Computed values

K$_2$Cd$_2$Si$_2$O$_7$ (space group P$\bar{3}$1m) by HSE06 -> computed band gap 4.40 eV
Sr$_6$Bi$_2$AsN (space group P2$_1$/c) by r²SCAN+rVV10 -> hole mass (at 7° from c) 0.65 m_e, hole mass (along b) 0.66 m_e, hole mass (at 7° from the normal to the bc plane) 0.95 m_e
Ca$_3$AlP$_3$ (space group Pnma) by r²SCAN -> volume 22.8 Å³/atom
BaLuAgSe$_2$S (space group Cmcm) by r²SCAN+rVV10 -> energy above hull 3 meV/atom, cohesive energy 4.89 eV/atom, density 6.77 g/cm³
Ni$_2$PtAl (space group P4/mmm) by r²SCAN -> plasma frequency 4.31 eV, rms Fermi velocity 4.47 ×10⁵ m/s, resistivity times mean free path 13.1 ×10⁻¹⁶ Ω m², lowest plasma frequency 4.05 eV, highest plasma frequency 4.43 eV, resistivity times mean free path along best axis 12.6 ×10⁻¹⁶ Ω m²
AgPbMn$_2$Cl$_8$ (space group P$\bar{1}$) by r²SCAN+U+rVV10 -> sizes of spin moments (with spin-orbit coupling, Ag) 0.21 μB, sizes of spin moments (with spin-orbit coupling, Mn) 4.35 μB, net spin moment (with spin-orbit coupling) 9.00 μB per formula unit
MgPt5As (space group P4/mmm) by r²SCAN -> mean Bader basin volume (Mg) 5.0 Å³, mean Bader basin volume (Pt) 18.7 Å³, mean Bader basin volume (As) 12.7 Å³
NiFeSi2O6 (space group C2/c) by HSE06 -> computed band gap 3.86 eV